Calculated properties

formula	space group	case	method	result
GaNbO₄ (gallium niobate)	C2/m, monoclinic	-	HSE06+BSE	Eb (lowest direct exciton) 1.017 eV; optical gap (lowest bright exciton) 4.677 eV; BSE refractive index at 589 nm 2.153
Cd2SSe	P-4m2	+4.5% biaxial strain in the (110) plane, other dimensions held	r²SCAN	mean NN distance 2.661 angstrom; shortest center-to-vertex distance in the Cd coordination polyhedron 2.641 angstrom; maximum distance from Cd to its first-shell neighbors 2.722 angstrom